DFT results

[r2SCAN+rVV10 with HSE06 band edges] triclinic InSe3 (P1), Cl_{Se} center, Wyck. 1a, frac. coords. 0.56 0.9 0.86: (1+/1-) defect level above the top of the valence band = 0.97 eV, (1+/1-) defect level below the bottom of the conduction band = 0.44 eV
[r2SCAN with HSE06 band edges] rhombohedral LuNaS2 (R-3m), Mg_{Lu} center: no. of unpaired e⁻ (charge +1) = 0.00, no. of unpaired e⁻ (charge 0) = 1, no. of unpaired e⁻ (charge -1) = 0.00
[r2SCAN+rVV10 with HSE06 band edges] tetragonal ThNI (P4/nmm), N_{i} center: 0–0 transition energy for electron capture starting from charge state 0 = 2.37 eV, lattice relaxation energy for electron capture by the 0 charge state = 0.77 eV, mean phonon energy Eph for capture of an electron by the 0 charge state = 57 meV, lower bound on the Huang–Rhys factor S for electron capture in charge state 0 = 13.4, configuration-coordinate crossing-point barrier for electron capture by the 0 charge state = 0.83 eV, vertical emission energy for radiative electron capture by the 0 state = 1.60 eV
[r2SCAN with HSE06 band edges] hexagonal LaHPo (P-6m2), V_{H} center: (1+/0) defect level above the top of the valence band = 1.61 eV, (1+/0) defect level below the bottom of the conduction band = 0.62 eV
[HSE06 hybrid DFT] BaLaAuTe2S (Cmcm), (130) surface, ending in Au over S, from the bulk band edges: electron affinity (EA) = 3.0 eV
[r2SCAN meta-GGA] (0001) trigonal MgSr2H6 surface (P-3m1), Sr-terminated, with 3 H beneath, from the bulk band edges: ionization potential (IP) = 3.8 eV
[r2SCAN meta-GGA] tetragonal TiHfO4 (I4_1/a), self-trapped electron polaron: EST = 0.65 eV, energy level below the conduction band minimum = 1.49 eV, lattice distortion energy = 0.84 eV, hopping activation energy Ea = 0.25 eV
[HSE06 hybrid DFT] Si3N4 (P63/m), K migration by the interstitial mechanism, β-phase, charge +1: migration barrier along [0 0 1] = 0.09 eV